At the GGA-PBEsol level, Pd2CoSi6 [#71] shows a formation energy from the elements of -0.4 eV atom⁻¹.
At the GGA-PBEsol level, Hf2BiKO6 [#121] shows a formation energy from the elements of -2.7 eV atom⁻¹.
According to WC, BiNbLi2O6 [#148] (remark: doubtful: it includes the strain energy of another functional's geometry) has a formation energy from the elements of -1.9 eV atom⁻¹.
At the r²SCAN level, BaSnS2 [P21/c] shows a formation energy from the elements of -1.5 eV atom⁻¹.
According to GGA-PBE, ZrHfMg2O6 [#87] (remark: doubtful: it includes the strain energy of another functional's geometry) has a formation energy from the elements of -2.8 eV atom⁻¹.
At the LDA level, BaGeCl4 [#129] (remark: doubtful: it includes the strain energy of another functional's geometry) shows a formation energy from the elements of -1.8 eV atom⁻¹.
At the GGA-PBEsol level, Zn3Cd2S3Se2 [#160] shows a formation energy from the elements of -0.7 eV atom⁻¹.
In experiments on ZrO2 (phase not stated), the formation enthalpy is -1100 kJ/mol (293 K). At the GGA-PBEsol level, ZrO2 (zirconium(IV) oxide) [#29] (remark: doubtful: it includes the strain energy of another functional's geometry) shows a formation energy from the elements of -3.5 eV atom⁻¹.
At the LDA level, NbTaAs2 [#44] shows a formation energy from the elements of -0.7 eV atom⁻¹.
According to MACE-MPA-0 (machine-learned potential), ZnCu2MgO4 [#47] has a formation energy from the elements of -1.3 eV atom⁻¹.
According to GGA-PBE, MoHfSrO6 [#216] has a formation energy from the elements of -2.7 eV atom⁻¹.
According to GGA-PBEsol, Sn4RuIn [#140] (remark: doubtful: it includes the strain energy of another functional's geometry) has a formation energy from the elements of -0.1 eV atom⁻¹.
According to GGA-PBE, Fe8V4Tb [#139] has a formation energy from the elements of -0.1 eV atom⁻¹.
According to optB88-vdW, NiPtGeSi [#11] (remark: doubtful: it includes the strain energy of another functional's geometry) has a formation energy from the elements of -0.4 eV atom⁻¹.
At the r2SCAN+D3(BJ) level, SnTiS4 [#8] shows a formation energy from the elements of -1.0 eV atom⁻¹.
According to MACE-MPA-0 (machine-learned potential), SnCdZn2O4 [Pm] has a formation energy from the elements of -1.3 eV atom⁻¹.
Experiment gives LaAlO3 (perovskite, R-3c) a formation enthalpy of -1801.6 kJ/mol, or -3.7345 eV/atom (298 K). According to MS2, LaAlO3 (lanthanum aluminium oxide) [#140] (remark: doubtful: it includes the strain energy of another functional's geometry) has a formation energy from the elements of -3.5 eV atom⁻¹.
According to LDA, AlTi4GeC2 [#187] has a formation energy from the elements of -0.8 eV atom⁻¹.
At the AM05 level, TiPbLiH6 [#131] (remark: doubtful: it includes the strain energy of another functional's geometry) shows a formation energy from the elements of 0.1 eV atom⁻¹.
According to GGA-PBE, LiNaAs2F12 [#166] has a formation energy from the elements of -2.4 eV atom⁻¹.
According to SevenNet-0 (machine-learned potential), PbSi5C3Ge3 [P3m1] (remark: doubtful: it relaxed to a cell whose proportions differ from the given one's by over 8%) has a formation energy from the elements of 0.4 eV atom⁻¹.
At the GGA-PBE level, Al6Cu6Sc [#71] shows a formation energy from the elements of -0.3 eV atom⁻¹.
At the PET-OMat-S (machine-learned potential) level, ZnPbTe2 [#186] shows a formation energy from the elements of -0.3 eV atom⁻¹.
According to vdW-DF2, CdSnO2 [P4mm] has a formation energy from the elements of -1.3 eV atom⁻¹.